Computed values

Task: estimate the GGA-PBEsol result for a thin film exposing the (100) face of LaIr₂Al₂ (thickness: approx. 8 Å, indexing: ordered cell, substitution: Ga for outermost Al).
Answer: work function 4.0 eV